Computed values

intergranular diffusion of S along the Σ5 (001) twist grain boundary of fcc Ir was studied in PBEsol (remark: the same calculation in r2SCAN missed its lab check), where its energy of substitutional S relative to the lowest-energy S configuration there equals 0.00 eV, its energy of the S–vacancy complex on Ir sites above the most stable S configuration there equals 0.71 eV and its excess energy of interstitial or interstitialcy S over the most favorable S state there equals 1.09 eV.